DFT results

Experiment gives Re on GaN a Schottky barrier for electrons of 0.82 eV. We ran r2SCAN with HSE06 band edges on the GaN(10-10)–Re interface (remark: this method failed its lab check) and found that its φBn is 1.10 eV and its φBp is 2.06 eV. When a film of tetragonal Ta2B(001) on monoclinic ZrTe3(001) is calculated with r2SCAN+rVV10, the work of separation W_sep is 2.59 J/m2, the minimum distance across the interface d_min is 2.65 Å and the contact potential difference V_CPD is 0.03 eV. We ran r2SCAN+rVV10 on a film of orthorhombic SrZnO2(001) on orthorhombic SrGa2Te4(010) and found that its work of separation W_sep is 0.75 J/m2, its minimum distance across the interface d_min is 2.35 Å and its interfacial dipole is 0.43 eV. When the hexagonal WC(11-20)/SiO2(101) (P4_12_12) contact is calculated with r2SCAN+rVV10 with HSE06 band edges (remark: this method failed a lab check: a barrier's change between two metals on one substrate), the φBn is 3.34 eV and the φBp is 4.21 eV. When TiTe on 4H-SiC(0001) is calculated with DFT (r2SCAN), the interfacial energy γ is 1.50 J/m2. We ran r2SCAN+rVV10 with HSE06 band edges on the tetragonal MoSi2(110)/trigonal Pd3P2S8(0001) contact (remark: this method failed a lab check: a barrier's change between two metals on one substrate) and found that its φBn is 0.45 eV and its φBp is 2.07 eV. When chalcopyrite MgGeP2(100) with a tetragonal Si3Ge(110) [diamond structure (100)] overlayer, coincidence cell 2 is calculated with r2SCAN+rVV10 with HSE06 band edges (remark: not checked against measurements), the valence band offset ΔEv (positive if lower in MgGeP2) is 0.66 eV and the conduction band offset ΔEc (positive if lower in MgGeP2) is -0.60 eV. We ran hybrid DFT (HSE06) on cubic InP(110) with a tetragonal ZnSnP2(110) overlayer (remark: not checked against measurements) and found that its valence band offset ΔEv (positive if lower in InP) is 0.05 eV and its conduction band offset ΔEc (positive if lower in InP) is 0.38 eV. We ran r2SCAN+rVV10 with HSE06 band edges on a bilayer with GaS on top of SbI3 (remark: this method failed a lab check: barrier for holes) and found that its valence band offset ΔEv (positive if lower in GaS) is 0.371 eV. We ran a dielectric-dependent hybrid with spin–orbit coupling on the BaSnO3/SrZrxHf1−xO3 (x = 0.25) heterojunction, pseudomorphic on BaSnO3(001) (remark: this method failed a lab check: barrier for electrons) and found that its conduction band offset ΔEc (positive if lower in BaSnO3) is 3.225 eV. When α-Li3N(10-10) with an anosovite-type Ta3N5(110) overlayer is calculated with r2SCAN+rVV10 with HSE06 band edges, the valence band offset ΔEv (positive if lower in Li3N) is -0.63 eV and the conduction band offset ΔEc (positive if lower in Li3N) is -0.40 eV. When a film of tetragonal Cr5B3(001) on t-HfO2(001) is calculated with r2SCAN+rVV10 (remark: this method failed a lab check: work of separation), the work of separation W_sep is 2.44 J/m2. When the hexagonal NbN(10-11)/hexagonal CdS(10-10) contact is calculated with r2SCAN+rVV10 with HSE06 band edges (remark: this method failed a lab check: a barrier's change between two metals on one substrate), the φBn is 0.09 eV and the φBp is 2.11 eV. We ran r2SCAN+rVV10 on a film of B1 TbTe(100) on orthorhombic MgB4(100) (remark: this method failed a lab check: work of separation) and found that its work of separation W_sep is 1.51 J/m2. We ran r2SCAN+rVV10 with HSE06 band edges on R-3m KBiS2(10-11) on P-3m1 HfS2(0001) and found that its valence band offset ΔEv (positive if lower in HfS2) is 1.17 eV. We ran r2SCAN+rVV10 on a film of rhombohedral InF3(01-12) on cubic CoCr2O4(111) and found that its work of separation W_sep is 1.27 J/m2, its minimum distance across the interface d_min is 1.98 Å and its interfacial dipole is -0.08 eV. When the InP(110)–Bi interface is calculated with DFT (r2SCAN), the interfacial energy γ is 0.56 J/m2. We ran DFT (r2SCAN) on crystalline Hf3MoN4 in contact with a-ZrO2 (remark: a learned potential made the glass) and found that its workfunction of the detached gate metal is 2.836 eV and its work of adhesion Wad for rigid separation is 3.314 J/m2. When the AlP(001)–ErAu interface is calculated with r2SCAN with HSE06 band edges (remark: this method failed its lab check; 4f levels left out), the φBn is 0.23 eV and the φBp is 2.03 eV. When the ZnO(000-1)–ScGa2 interface is calculated with DFT (r2SCAN), the interfacial energy γ is -2.91 J/m2. We ran r2SCAN+rVV10 on Co(0001) on Ti2N(110) (anti-rutile structure) (remark: this method failed its lab check) and found that its work of separation W_sep is 3.67 J/m2, its work of adhesion (limited to the metal's work of cohesion) is 3.67 J/m2 and its contact angle is 64 degrees. When a film of face-centered cubic Pd(110) on cubic CrN(100) is calculated with r2SCAN+rVV10 (remark: this method failed a lab check: work of separation), the work of separation W_sep is 2.41 J/m2. When the thortveitite-type Y2Si2O7(110)–CuPd(110) interface is calculated with r2SCAN+rVV10 (remark: this method failed a lab check: a work of adhesion's change between two substrates), the work of separation W_sep is 1.10 J/m2, the work of adhesion (limited to the metal's work of cohesion) is 1.10 J/m2 and the contact angle is 116 degrees. When the c-BN(001)–NbCr2 interface is calculated with DFT (r2SCAN), the interfacial energy γ is 3.45 J/m2. We ran r2SCAN+rVV10 on a film of cubic LuMg(110) on hexagonal GaN(11-20) and found that its minimum distance across the interface d_min is 2.18 Å and its interfacial dipole is -0.45 eV. We ran r2SCAN+rVV10 with HSE06 band edges on I-42d ZnSnP2(100) on I4mm BaSrTi2O6(110) [perovskite (100)] and found that its valence band offset ΔEv (positive if lower in BaSrTi2O6) is 1.88 eV and its conduction band offset ΔEc (positive if lower in BaSrTi2O6) is 0.29 eV. We ran hybrid DFT (HSE06) on MoSi2(001)/Si(110) contact with In dopant atoms on interfacial Si sites (1.59×10¹⁴/cm²) (remark: the contact is strongly strained; an idealized interface; the same calculation in r2SCAN failed its lab check) and found that its energy with respect to the main interfacial site when replacing Si in the silicon interior is 1.58 eV, its energy at the substitutional site in the second Si atomic layer relative to the main interface site is 0.97 eV, its ΔE vs. main interface site (Si site, atomic layer 1 of Si) is 0.00 eV and its relative energy (Si site in bulk-like MoSi2 vs. main interface site) is 2.16 eV. We ran r2SCAN+rVV10 on a film of cubic SrS(100) on orthorhombic PdSe2(001) and found that its work of separation W_sep is 0.43 J/m2, its minimum distance across the interface d_min is 3.25 Å and its interfacial dipole is -0.43 eV. When the InP/ZnxMg1−xSe (x = 0.125) heterojunction, pseudomorphic on InP(110) is calculated with HSE06 with spin–orbit coupling (remark: this method failed a lab check: barrier for electrons), the conduction band offset ΔEc (positive if lower in InP) is 0.658 eV. We ran r2SCAN+rVV10 on a film of cubic ThN(100) on monoclinic SrBi2O4(100) (remark: this method failed a lab check: work of separation) and found that its work of separation W_sep is 2.78 J/m2. We ran r2SCAN+rVV10 on a film of bcc Cr(100) on orthorhombic YF3(010) and found that its minimum distance across the interface d_min is 2.10 Å and its interfacial dipole is 0.65 eV. We ran r2SCAN+rVV10 with HSE06 band edges on Fm-3m ScSe(100) on Cc Cu2SiS3(010) (remark: this method failed a lab check: a barrier's change between two metals on one substrate) and found that its φBn is 1.16 eV and its φBp is 1.34 eV.